First-principles data

crystal	case	functional	remark	result
hydroxylated α-cristobalite SiO2(101) (4.9 single silanols/nm²)	reaction O-H* + MoOCl4 → O-MoOCl3* + HCl, supercell area 1.63 nm², p_gas = 10 Pa	transition-state theory on rev-vdW-DF2//r2SCAN+rVV10	this method missed its lab check on sticking probabilities; a lower path may exist	log10 of the net rate per site in s⁻¹, ignoring competing reactions (150 °C) 0.3; log10 of the net rate per site in s⁻¹, ignoring competing reactions (250 °C) 0.1; log10 of the net rate per site in s⁻¹, ignoring competing reactions (350 °C) 0.0; log10 of the net rate per site in s⁻¹, ignoring competing reactions (450 °C) 0.0
Pca2₁ HfO2 with an uncompensated oxygen-vacancy concentration of 1.56% of the O sublattice	single-domain (001)-oriented film, 0% biaxial strain, Hf32O63 supercell, axis 1 along the long axis, axis 3 along the polarization referenced to fluorite	GGA-PBEsol	not checked against measurements	elastic constant C44 91 GPa; elastic constant C55 93 GPa; elastic constant C66 134 GPa
zinc blende AlN with Sc on 29.2% of the cation sites	stress-free, one quasi-random Al34Sc14N48 cell	DFT-LDA	-	lattice constant a 4.477 Å
gaseous Nb(NEt2)⁻	quartet, anion of: (diethylamido)niobium	ωB97X-D3(BJ)	-	Hirshfeld charge on the Nb atom -0.58 e; Hirshfeld charge on the diethylamido ligand -0.42 e; Hirshfeld spin population on the Nb atom 2.89; Hirshfeld spin population on the diethylamido ligand 0.11
gas-phase dissociative ionization e⁻ + SbMe2(iPr) → SbMe2 + iPr⁺ + 2 e⁻	-	ωB97M-V//ωB97X-D3(BJ)	not checked against measurements	thermochemical threshold energy at 0 K 9.47 eV
gaseous CF2Cl	name: chlorodifluoromethyl radical	r2SCAN-D4//ωB97X-D3(BJ)	-	adiabatic ionization energy 8.56 eV
gaseous Cu(O2CH)	name: (formato)copper	B2GP-PLYP-D3(BJ)//ωB97X-D3(BJ)	not checked against measurements; the double hybrid and the other functionals disagree	vertical ionization energy 10.17 eV; adiabatic ionization energy 9.71 eV
amorphous HfO2 surface bearing 6.7 OH groups per nm²	reaction O-H* + Hf(NEtMe)4 → O-Hf(NEtMe)3* + HNEtMe (Hf(NEtMe)4 = tetrakis(ethylmethylamido)hafnium) at a full inhibitor layer of aniline (bound by aniline + OH* → C6H6N* + H2O; 4.2 per nm²), 1.19 nm² periodic slab model	ωB97M-V//r2SCAN+rVV10	not checked against measurements; a surface atom is drawn up, over an unknown barrier; an unconfirmed saddle; crowded by its periodic images; one patch of a glass that a learned potential made	activation barrier (from the adsorbed state) 2.13 eV
F interstitial in 1:3:2 (In:Ga:Zn) amorphous In-Ga-Zn oxide	site of a twofold-coordinated fluoride anion at charge -1, F–Ga and F–Zn distances of 2.01 and 2.10 Å respectively, Fermi energy at the conduction band edge, with respect to ½F2	HSE06 hybrid DFT	a learned potential made the glass; not checked against measurements; one site in one model	formation energy (charge -1) -3.09 eV
amorphous HfN	melt-quenched, atoms at rest	r2SCAN + Kubo-Greenwood on PBEsol geometries	this method missed its lab check on glasses; the true value may be far higher, owing to localization; a learned potential made the glass	residual resistivity 452 μΩ cm
WCl5 on bare NiSi(010), Miller indices referred to the Pnma cell with b as the short axis	coverage 0.89 per nm², reacted: split into WCl4 (on Ni and Si) and Cl (on Si), 1 W-Cl bond opened	rev-vdW-DF2	not checked against measurements; the thin slab distorts; the surface is metastable, as it has a lower form; other products may be lower	reactive adsorption energy from the gas (negative if exothermic) -3.36 eV
vapor-phase oxidative addition reaction between Rh(acac)(CO) and CH4 yielding RhH(acac)(CH3)(CO)	acac: acetylacetonate	r2SCAN-D4//ωB97X-D3(BJ)	the same calculation in ωB97M-V missed its lab check on activation energies	transition-state enthalpy at 298 K (relative to the separated reactants, singlet path, step 2 of 2) -43.8 kJ/mol
non-crystalline In–Ga–Zn oxide with [In]:[Ga]:[Zn] = 1:3:6	O atom (bonded to 2 Ga and 1 Zn; 2.51 Å from the defect) at an O vacancy (charge +2; the missing O was bonded to 1 Ga and 3 Zn; nearest metals Zn at 2.0 Å, Zn at 2.5 Å, Zn at 2.7 Å, Ga at 2.8 Å and Ga at 3.1 Å)	r2SCAN meta-GGA	not checked against measurements; a learned potential made the glass; includes a lasting rearrangement of the glass; without the cell's charged background, about 0.2 eV higher per unit of positive charge; with the core hole its sign may differ	initial-state O 1s binding-energy shift (relative to its element's mean in the defect-free film) 0.55 eV; initial-state O 1s binding-energy shift (relative to the same atom without the defect) 0.58 eV
one Re atom on a free-standing trigonal-prismatic (1H) WS2 monolayer missing one S atom from its upper face	saddle-point geometry for through-sheet diffusion	r2SCAN+rVV10	-	height above the sheet's mid-plane -2.91 Å; Bader charge of Re 0.69 e; Hirshfeld moment of Re 3.22 μB; net spin moment 3 μB; shortest Re-S distance 2.24 Å; shortest Re-W distance 3.15 Å
Ce-doped m-ZrO2 (P21/c), 12.5 cat% Ce	epitaxial constraint: polar phase (001), biaxial strain +2%, orientation of lowest energy for this phase, 1 SQS, Zr28Ce4O64	GGA-PBEsol	not checked against measurements	calculated band gap (counting any defect levels) 2.14 eV
non-crystalline In–Ga–Zn oxide with [In]:[Ga]:[Zn] = 4:2:3	O atom (bonded to 4 In; 3.17 Å from the defect) at interstitial H (charge +1; as a hydroxyl; nearest metals In at 2.6 Å, In at 2.7 Å, Zn at 2.9 Å, In at 3.2 Å and In at 3.3 Å)	LAK on r2SCAN geometries	such values missed their lab check; a learned potential made the glass	quadrupole coupling C_Q of ¹⁷O 2.33 MHz